DFT results

* bulk 2H-WSe2, F interstitial migration, -1 charge state: r2SCAN (remark: r2SCAN's barrier changed by -0.10 eV from the smaller supercell to the larger, so it may not be converged in the cell's size) migration barrier (within the (0 0 1) plane) 1.36 eV, upper bound on the migration barrier (in all three dimensions) 3.80 eV
* wurtzite GaN (P6_3mc), As(N)–N(i): r2SCAN (remark: As_N–N_i(-1) is lower with its parts further apart) transition level above valence band (0/-1) 2.23 eV
* C12H16AgBF4N4O2(001) surface (P-4), outermost layer 2 H, subsurface 2 H, 2 C, 2 H (out of H2N2), C2O, 2 H, 2 C, 2 N (out of H2N2), 2 F and AgB: r²SCAN+rVV10 outer atoms move out from slab middle (H) -0.21 Å
* zinc-blende GeSi(100) surface (F-43m), outermost layer Si, subsurface Ge and, on the other side, outermost layer Ge, subsurface Si: r2SCAN mean surface energy 1.32 J/m², empty surface states below conduction bottom 0.64 eV, mean tensile surface stress averaged over directions 0.4 N/m